Simulation summary

[r²SCAN+U] Bi11Co2O20 in P1: net spin moment (with spin-orbit coupling) = 1.00 μB per formula unit
[DFT (r2SCAN)] La3Ir in Cmcm, orthorhombic: net spin moment (with spin-orbit coupling) = 0.15 μB per formula unit
[DFT (r2SCAN)] Bi3SiO7 in P63, hexagonal: net spin moment (with spin-orbit coupling) = 0.99 μB per formula unit
[r²SCAN+rVV10] La4SiBiN in Cmcm, orthorhombic: net spin moment (with spin-orbit coupling) = 1.36 μB per formula unit
[DFT (r2SCAN)] Ni15Zn4Sn in P4/mmm: net spin moment (with spin-orbit coupling) = 6.38 μB per formula unit
[DFT (r2SCAN)] Ni15CuSn4 in P4/mmm, tetragonal: net spin moment (with spin-orbit coupling) = 3.19 μB per formula unit
[r²SCAN+U] Tl2MgNp3O12 in P-1, triclinic: net spin moment (with spin-orbit coupling) = 0.94 μB per formula unit
[DFT (r2SCAN)] Sc5SnGe2 in I4/mcm, tetragonal: net spin moment (with spin-orbit coupling) = 1.02 μB per formula unit
[DFT (r2SCAN)] K3BaPu2O9 in Cm, monoclinic: net spin moment (with spin-orbit coupling) = 0.90 μB per formula unit
[DFT (r2SCAN)] Sr2Rh4SbAs3 in P-4m2: net spin moment (with spin-orbit coupling) = 0.60 μB per formula unit
[DFT (r2SCAN)] Pa(SO4)3 in P63/m: net spin moment (with spin-orbit coupling) = 1.00 μB per formula unit
[DFT (r2SCAN)] TaWCr4 in F-43m, cubic: net spin moment (with spin-orbit coupling) = 0.00 μB per formula unit